Computed values

A (11-20)-oriented surface of CaRuO3 [R-3c, No. 167] (film 8.2 angstroms in thickness) was studied in r2SCAN, where its largest spin moment on one atom equals 1.201 μB.
TbAgTe2 [P-42_1m, No. 113] was studied in TASK (remark: not the ground state), where its largest spin moment on one atom equals 5.838 μB.
Within WC, Na3CoO2 [P4_2/mnm, No. 136] is found to have a largest spin moment on one atom of 1.667 μB.
A substitutional zinc impurity at the iron site (Zn_Fe) (site 2 of 2) in HFeO2 [P1, No. 1] (1 out of 16) was studied in revPBE0, where its largest spin moment on one atom equals 4.202 μB.